{"compound": "transfer of one hydrogen atom from adsorbed MoO(NH₃) to the Mo/N-terminated β-Mo₂N(001) surface to leave adsorbed MoO(NH₂)", "method": "optB88-vdW//rev-vdW-DF2", "remark": "this method puts whole depositions too far uphill", "reaction energy relative to isolated adsorbed species, without coadsorbate interactions [eV]": -1.16}
{"compound": "SiGe (F-43m) with Sn on 3.7% of the Ge sites (8.7×10²⁰ cm⁻³)", "system": "ordered alloy, periodic array of neutral dopants, at the undoped r2SCAN lattice, no spin-orbit coupling", "method": "HSE06 on r2SCAN geometries", "remark": "not checked against measurements", "dopant-induced VB edge shift (host-core reference) [eV]": 0.037, "spectral weight P_Km(k) of the valence band edge state [%]": 98, "percentage contribution of tin to the valence band maximum (VBM) [%]": 4.3, "conduction-band shift ΔE_c relative to the undoped crystal, aligned at the host cores [eV]": 0.004, "conduction-band-edge spectral weight after doping [%]": 99, "fraction of the conduction band edge state on tin [%]": 2.2}
{"compound": "amorphous HfF4", "system": "reaction Hf* + 4 F* + 2 NH3(g) → Hf vacancy + HfF4(NH3)2(g) at a top Hf atom (originally bonded to 6 F), 1.39 nm² cell", "method": "ωB97M-V//r2SCAN+rVV10", "remark": "not checked against measurements; one site of one small amorphous model", "overall energy of reaction per atom etched [eV]": 1.03}
{"compound": "β-Ga₂O₃", "space_group": "#12", "system": "chromium atom occupying a gallium lattice site, charge +1, spin 1, on the Ga site with 6 O at a mean 2.00 Å, about Cs symmetry, nucleus: O with 2 Ga at 1.86 to 2.01 Å and 1 Cr at 1.88 Å, 1.88 Å from the atom with the most spin, mean of 2 alike", "method": "r2SCAN on HSE06 geometries", "remark": "in a test radical the isotropic part was over 25% off the all-electron value", "¹⁷O Fermi contact term [MHz]": 0.20, "anisotropic part b of the ¹⁷O hyperfine interaction (A∥ = a_iso + 2b) [MHz]": 1.55}